Calculations on a native nitrogen interstitial in epsilon-nickel nitride with r2SCAN meta-GGA yield a single-atom nitrogen binding energy in the host of -1.26 eV, an excess volume of the cell with one added N atom over the pristine cell of 7.7 Å^3 and a net spin moment change of the simulation cell after inserting one nitrogen atom of 0.00 Bohr magnetons.